Calculated properties

Crystal	Symmetry	Functional	Result
Ni₂IrCu	No. 65	r2SCAN meta-GGA	average on-site plus induced spin moment μ_s per Ni 0.48 Bohr magnetons; average on-site plus induced spin moment μ_s per Ir 0.36 Bohr magnetons
Cu₆IrO₈Cl	No. 225	r2SCAN meta-GGA	average on-site plus induced spin moment μ_s per Cu 0.79 Bohr magnetons